Simulation summary

With PBE+U, we obtain for Mg3GdNi8 (R3m) a magnetic moment of 0.52 μ_B/atom.

With SCAN, we obtain for FeCoB2 (Pmc21, orthorhombic) (biaxially strained by -3.6% in the (001) plane, cell otherwise fixed) a magnetic moment of 0.29 μ_B/atom.

Calculations on La2Mn2O7 (Fd-3m, cubic) with PBEsol yield a magnetic moment of 0.55 μ_B/atom.

With r2SCAN, we obtain for CsAg3Co4F12 (Amm2, orthorhombic) a magnetic moment of 0.00 μ_B/atom.

Calculations on Ag2PbTiO4 (P-3m1, trigonal) (P = 4 GPa) with HSE03 yield a magnetic moment of 0.04 μ_B/atom.

Calculations on a sheet of GeCrTe3 (biaxially strained in plane by +2.4%) with revPBE yield a magnetic moment of 0.60 μ_B/atom.

Calculations on V3MnFeGe3 (P-31m) with PBE yield a magnetic moment of 0.00 μ_B/atom.

With PBE, we obtain for Fe5Co4Pt (P4/mmm, tetragonal) a magnetic moment of 2.12 μ_B/atom.

Calculations on KSrCrO3 (Cmce, orthorhombic) with r2SCAN yield a magnetic moment of 0.00 μ_B/atom.

Calculations on ZnMnAs (P4/nmm, tetragonal) with PBEsol yield a magnetic moment of 0.00 μ_B/atom.

Calculations on V2SSe2 (P-3m1) (at 1 GPa) with PBE+D3(BJ) yield a magnetic moment of 0.80 μ_B/atom.

Calculations on BaCuFeAs2 (F222, orthorhombic) with RPBE yield a magnetic moment of 0.00 μ_B/atom.

Calculations on Ag2Mn3BiO8 (R-3m, rhombohedral) with r2SCAN yield a magnetic moment of 0.71 μ_B/atom.

With LDA, we obtain for Ni (Fm-3m) a magnetic moment of 0.58 μ_B/atom. Measurements on it find a saturation moment per atom of 0.604 μB (fcc, 0 K).

With PBE, we obtain for LaYNi10 (Pmmm, orthorhombic) a magnetic moment of 0.25 μ_B/atom.

With PBEsol, we obtain for MnCoNi4Al4 (P4mm) (+3% biaxial strain in the (001) plane) a magnetic moment of 0.47 μ_B/atom.

Calculations on a sheet of V2S3Se with r2SCAN+rVV10 yield a magnetic moment of 0.33 μ_B/atom.

With PBEsol, we obtain for MnFeCo2Ni4 (C2/m, monoclinic) (-3.6% strain along the [001] axis, no transverse cell relaxation) a magnetic moment of 1.24 μ_B/atom.

Calculations on LuNiFeO4 (R3m, rhombohedral) (biaxially strained by -3% in the (0001) plane, cell otherwise fixed) with PBE yield a magnetic moment of 0.68 μ_B/atom.

Calculations on a sheet of CrFeBr6 (biaxially strained in plane by -1.6%) with PBE (remark: not the ground state) yield a magnetic moment of 1.00 μ_B/atom.

Calculations on neodymium oxide bromide (NdOBr) (Cmme, orthorhombic) with r2SCAN yield a magnetic moment of 0.00 μ_B/atom.

Calculations on Eu2Zn2As3 (C2/m, monoclinic) with PBE+U yield a magnetic moment of 2.00 μ_B/atom.

With PBE0, we obtain for chromic bromide (CrBr3) (R-3, rhombohedral) ((0001) biaxial strain, ε = -1.5%) a magnetic moment of 0.75 μ_B/atom. Experiment gives unstrained CrBr3 (R-3) a saturation moment per atom of 0.75 μB (extrapolated to 0 K).

Calculations on rocksalt europium monosulfide with PBEsol yield a magnetic moment of 3.47 μ_B/atom. Experimentally, EuS (Fm-3m) has a saturation moment per atom of 3.45 μB (extrapolated to 0 K).

Calculations on MnPtTe2 (Pmma) (+2% uniaxial strain along [100], other dimensions held) with PBEsol yield a magnetic moment of 0.84 μ_B/atom.

Calculations on MnFe7 (P2/m, monoclinic) ((001) biaxial strain, ε = +3%) with WC yield a magnetic moment of 2.05 μ_B/atom.

With PBE, we obtain for Li4CoTl (Fmmm, orthorhombic) a magnetic moment of 0.22 μ_B/atom.

Calculations on CrSe2 (P-3m1) (-0.75% biaxial strain in the (0001) plane) with r2SCAN yield a magnetic moment of 0.77 μ_B/atom.

With optB86b-vdW, we obtain for YMn3Nb3Ge6 (P6mm, hexagonal) ((0001) biaxial strain, ε = -1.6%) a magnetic moment of 0.44 μ_B/atom.

With r2SCAN, we obtain for TlKMnF4 (I4mm) a magnetic moment of 0.71 μ_B/atom.

With PBE, we obtain for Sr2ZrRuO6 (P4/mmm, tetragonal) (P = 10 GPa) a magnetic moment of 0.19 μ_B/atom.

With r2SCAN, we obtain for C1b NiMnSb a magnetic moment of 1.34 μ_B/atom. Measurements on it find a saturation moment per atom of 1.34 μB (C1b).